First-principles data

According to r2SCAN + T-matrix and Boltzmann transport, Fe on Al's site in wurtzite AlN (P63mc) (neutral, 5 unpaired electrons, 1e20 defects/cm³, averaged over directions) (remark: this method missed its lab check; leaves out scattering by the defect's spin or reorientation) has a reduction of the lattice thermal conductivity at 300 K of 43 % and an added thermal resistivity at 300 K of 2.2 m K/kW.
At the r2SCAN + T-matrix and Boltzmann transport level, substitutional sulfur on the oxygen site in wurtzite BeO (isotropic average, with 1e20 neutral defects per cm³) (remark: this method missed its lab check) shows a reduction of the lattice thermal conductivity at 300 K of 40 % and an added thermal resistivity at 300 K of 1.9 m K/kW.
According to HSE06 (partly with r2SCAN force constants) + T-matrix and Boltzmann transport, a vacancy on N's site in β-Si3N4 (P63/m) (6h N site, charge +1, no free-carrier scattering, 1e20 defects/cm³, averaged over directions) (remark: the same calculation in r2SCAN missed its lab check on dopants that give free carriers; the defect's scattering is probably a little low; this method makes the pure crystal's conductivity far too high; a defect's relative effect may be much too large; a lower structure may have been missed; this charge state may not be the stable one) has a reduction of the lattice thermal conductivity at 300 K of 59 %.
According to PBEsol (partly with r2SCAN force constants) + T-matrix and Boltzmann transport, Y on C's site in C (Fd-3m) (neutral, 1 unpaired electron, 1e20 defects/cm³) (remark: the same calculation in r2SCAN missed its lab check; leaves out scattering by the defect's spin or reorientation; from a small supercell, whose images affect the defect strongly; rough, as an atom is too loosely held to be harmonic; rough, as its distortion may be an artifact of one k-point) has a reduction of the lattice thermal conductivity at 300 K of 86 % and an added thermal resistivity at 300 K of 2.6 m K/kW.
According to HSE06 (partly with r2SCAN force constants) + T-matrix and Boltzmann transport, substitutional fluorine on the nitrogen site in c-BN (net charge +1, 1 unpaired e⁻, 1E20 defects/cc, free-carrier scattering omitted) (remark: the same calculation in r2SCAN missed its lab check on dopants that give free carriers; the defect's scattering is probably a little low; leaves out scattering by the defect's spin or reorientation; from a small supercell, whose images affect the defect strongly; rough, as an atom is too loosely held to be harmonic; rough, as its distortion may be an artifact of one k-point) has a reduction of the lattice thermal conductivity at 300 K of 65 % and an added thermal resistivity at 300 K of 2.0 m K/kW.
At the HSE06 (partly with r2SCAN force constants) + T-matrix and Boltzmann transport level, substitutional germanium on the carbon site in 4H-SiC (4H, hexagonal carbon site, +1 charge state with 1 unpaired electron, defect density 1e20 cm⁻³, electron-phonon scattering neglected, isotropic average) (remark: the same calculation in r2SCAN missed its lab check on dopants that give free carriers; the defect's scattering is probably a little low; leaves out scattering by the defect's spin or reorientation; rough, as its electronic state depends on the k-points; the force constants are rough) shows a reduction of the lattice thermal conductivity at 300 K of 69 % and an added thermal resistivity at 300 K of 4.8 m K/kW.
At the PBEsol (partly with r2SCAN force constants) + T-matrix and Boltzmann transport level, substitutional platinum on the aluminum site in sapphire (Al2O3) (direction-averaged, q = +1, n_def = 1e20 cm⁻³, carrier-phonon scattering not included) (remark: the same calculation in r2SCAN missed its lab check on dopants that give free carriers; the defect's scattering is probably a little low) shows a reduction of the lattice thermal conductivity at 300 K of 34 % and an added thermal resistivity at 300 K of 14 m K/kW.
According to r2SCAN + T-matrix and Boltzmann transport, substitutional gallium on the indium site in InAs (neutral, defect concentration 1 × 10²⁰ cm⁻³) (remark: this method missed its lab check; the host's gap nearly or wholly closes in this functional) has a reduction of the lattice thermal conductivity at 300 K of 18 % and an added thermal resistivity at 300 K of 8.9 m K/kW.
According to PBEsol (partly with r2SCAN force constants) + T-matrix and Boltzmann transport, Mn on Si's site in diamond cubic Si (Fd-3m) (neutral, 3 unpaired electrons, 1e20 defects/cm³) (remark: the same calculation in r2SCAN missed its lab check; leaves out scattering by the defect's spin or reorientation; rough, as its electronic state depends on the k-points; rough, as an atom is too loosely held to be harmonic) has a reduction of the lattice thermal conductivity at 300 K of 79 % and an added thermal resistivity at 300 K of 29 m K/kW.
At the r2SCAN + T-matrix and Boltzmann transport level, substitutional gold on the gallium site in GaAs (q = -2, defect density 1×10²⁰ cm⁻³, without phonon-carrier scattering) (remark: this method missed its lab check on dopants that give free carriers; the defect's scattering is probably a little low) shows a reduction of the lattice thermal conductivity at 300 K of 50 % and an added thermal resistivity at 300 K of 23 m K/kW.
At the HSE06 (partly with r2SCAN force constants) + T-matrix and Boltzmann transport level, Ni on B's site in cubic BAs (F-43m) (charge -1, 2 unpaired electrons, no free-carrier scattering, 1e20 defects/cm³) (remark: the same calculation in r2SCAN missed its lab check on dopants that give free carriers; leaves out scattering by the defect's spin or reorientation; from a small supercell, whose images affect the defect strongly; rough, as an atom is too loosely held to be harmonic) shows a reduction of the lattice thermal conductivity at 300 K of 95 % and an added thermal resistivity at 300 K of 12 m K/kW.
According to r2SCAN + T-matrix and Boltzmann transport, interstitial H in zinc-blende BP (F-43m) (charge +1, no free-carrier scattering, 1e20 defects/cm³) (remark: this method missed its lab check on dopants that give free carriers; rough, as an atom is too loosely held to be harmonic; its structure depends on the supercell's size) has a reduction of the lattice thermal conductivity at 300 K of 55 % and an added thermal resistivity at 300 K of 2.6 m K/kW.